Calculated properties

| Formula | Space group | Case | Functional | on-site spring constant k_min of fluorine in the most compliant direction [eV/Å²] | on-site IFC of F (intermediate axis) [eV/Å²] | Maximum principal value of the onsite force-constant tensor Φii of the fluorine atom [eV/Å²] |
|---|---|---|---|---|---|---|
| α-Ga2O3 | R-3c | F on O's site, charge +1 | DFT (r2SCAN) | 4.6 | 7.3 | 10.5 |